[G0W0 with spin-orbit coupling] ordered Cd0.75Zn0.25Se in #215: computed electronic band gap = 1.77 eV
[r2SCAN, with a whole hole] Ga2GeTe in #122, element: Ge, hole: whole: first-inflection energy of the germanium K absorption edge with a full 1s core hole = 11120.7 eV, position of the lowest-energy peak in the germanium K-edge X-ray absorption spectrum calculated with a full 1s core hole = 11124.9 eV, X-ray absorption cross section at the first maximum of the germanium K edge in the full-core-hole approximation = 0.0266 Mb, energy of the strongest Ge K-edge peak (full core hole) = 11124.9 eV
[DFT-r2SCAN] K2NaInP2 in #72: shear modulus = 16 GPa, Young modulus = 39 GPa
[DFT-r2SCAN] CaMnO3 in Pnma, (100) surface: electron affinity at the semilocal level = 5.27 eV, ionization potential (semilocal DFT) = 6.65 eV
[DFT-r2SCAN] V2GeC in #194, neutral C monovacancy: total magnetic moment difference (cell with one vacancy minus perfect cell) = 0.00 Bohr magnetons
[r2SCAN, against HSE06's band edges] Sr3W2O9 in #15, interstitial Mn atom: energy separation between the deepest defect level and the nearest band edge = 1.93 eV
[DFT-r2SCAN] Zr2BN in Cmcm, interstitial Cl: Cl binding energy (one added atom) = -3.63 eV, relaxation volume of one Cl interstitial = 17.7 Å3, Δμ_tot of the cell upon incorporation of a single Cl atom = 0.00 Bohr magnetons
[HSE06+D3] Sb2SiS4 in #166: magnetic moment per atom = 0.00 Bohr magnetons per atom
[r2SCAN+rVV10] Nd5Bi4Te in #87, neutral Te monovacancy, Te-rich conditions: defect formation enthalpy ΔHf = 4.61 eV
[r2SCAN+rVV10] MgZrO3 (magnesium zirconate) in #161, (11-20) face: ionization potential (IP) = 6.88 eV
[r2SCAN+rVV10] CsPt2Se3 in #166: B0 = 33 GPa
[DFT-r2SCAN] Lu2MoO6 in #15: mean atomic volume = 12.2 A^3/atom